First-principles data

2H-WSe₂ (P6₃/mmc, #194), Siᵢ defect, at the chemical potential limit most favorable to the defect | r2SCAN+rVV10 with HSE06 band edges (remark: further charges may be stable) | E_form (E_F at midgap): 4.38 eV